First-principles data

formula; system; theory; remark; net Rh growth per cycle (100 °C) [atoms/nm²]
thermal Rh ALD on Rh(111) with ethylcyclopentadienylrhodium dicarbonyl pulsed first and (CH3)3CNH2 second; doses: 10 Pa for 2 s then 100 Pa for 10 s, with 5 s purges; a mean-field microkinetic model on r2SCAN+rVV10//rev-vdW-DF2 (worse than guessing on published processes); "this model missed its lab check; the model has no sink for the precursor's carbon, so any that stays limits growth; the slab's lower magnetic state isn't used; no growth of Rh, with solid C favoured; that may be false, as this functional puts deposition too far uphill; not yet steady"; 0.00